r2SCAN meta-GGA gives Ti4MnPt5 (Pmmm, No. 47) an energy of formation of -0.94 eV per atom.
r2SCAN meta-GGA gives Gd2Te4O11 (C2/c, No. 15) an energy of formation of -1.96 eV per atom.
r2SCAN meta-GGA gives Mn2TiS4 (Cm, No. 8) an energy of formation of -1.24 eV per atom.
r2SCAN+rVV10 predicts that Ba6SbSe2I3 (C2/m, No. 12) has an energy of formation of -1.91 eV per atom.
r2SCAN meta-GGA gives Y3Ir3Ga (Cmcm, No. 63) an energy of formation of -0.91 eV per atom.
r2SCAN meta-GGA gives Cr5MnCo6 (Cmmm, No. 65) an energy of formation of 0.13 eV per atom.
r2SCAN+rVV10 gives C19H16N2OS (P1) an energy of formation of -0.05 eV per atom.
r2SCAN meta-GGA gives BaPd2AuP (P4/nmm, No. 129) an energy of formation of -0.76 eV per atom.